Computed values

DFT-HSE06 gives MnSc2Se2S2 (space group Cm) a calculated minimum direct band gap of 1.77 eV. DFT-r2SCAN gives orthorhombic Mo$_{5}$O$_{2}$S$_{8}$ (space group Cmcm) a calculated density of 4.71 g/cm3, an E$_{hull}$ (compound itself excluded from the hull) of 37 meV/atom and a cohesive energy of 5.00 eV/atom. r²SCAN+U gives tetragonal CrTiTaO$_{6}$ (space group P4$_{2}$nm) a largest site-resolved magnetic moment of 2.42 μB, a μ_0M_s of 0.00 T and a min(E$_{non}$-FM) − E$_{FM}$ of -3 meV per magnetic atom. DFT-r2SCAN predicts that a (10-10)-oriented hexagonal ScAg$_{3}$Hg$_{2}$ surface (space group P-62m) has a γ$_{surf}$ of 1.0 J/m^2. r²SCAN+D4 gives monoclinic LuGeSe$_{3}$ (space group P2$_{1}$/c) a B$_{0}$ of 50 GPa. DFT-HSE06 gives rhombohedral Tl$_{2}$SrTe$_{2}$ (space group R-3m) a calculated bandgap of 1.5 eV. DFT-r2SCAN gives Ca9Sb2(BO3)3As (space group P63/mmc) a formation energy from the elements of -2.6 eV/atom. DFT-HSE06 predicts that Cu3Mg5CoO9 (space group P-1) has a calculated bandgap of 2.7 eV. r²SCAN+rVV10 predicts that monoclinic Ag$_{2}$Al$_{2}$Te$_{3}$S (space group C2) has an atomic volume of 28 Å³ per atom. r²SCAN+rVV10 gives TaHS2 (space group P63/mmc) a sliding energy barrier of 1.89 meV Å⁻² and an interlayer sliding barrier (at the harder gap if there are two) of 1.89 meV Å⁻². DFT-HSE06 predicts that monoclinic CsBiO$_{2}$ (space group C2/c) has a calculated minimum direct band gap of 3.44 eV, a calculated band gap with SOC of 3.35 eV, a calculated density of 6.13 g/cm3 and an E$_{hull}$ (compound itself excluded from the hull) of -21 meV/atom. r²SCAN+rVV10 gives cubic Li$_{5}$Al$_{3}$Se$_{6}$I$_{2}$ (space group I-43m) a calculated density of 3.57 g/cm3, an E$_{hull}$ (compound itself excluded from the hull) of 28 meV/atom and a cohesive energy of 3.65 eV/atom. DFT-PBEsol gives a (13-3)-oriented monoclinic Sc$_{3}$Ti$_{3}$N$_{5}$ surface (space group C2/m) a work function φ of 3.0 eV. DFT-r2SCAN gives orthorhombic ScIr$_{3}$Ga$_{2}$ (space group Cmmm) an atomic volume of 15 Å³ per atom. DFT-r2SCAN predicts that the (1-12) surface of Li3Y7Ge2S8 (space group P-1) has a γ$_{surf}$ of 0.6 J/m^2. DFT-r2SCAN predicts that the (105) surface of ZrNi3P3 (space group I4/mmm) (no spin) has a γ$_{surf}$ of 1.1 J/m^2.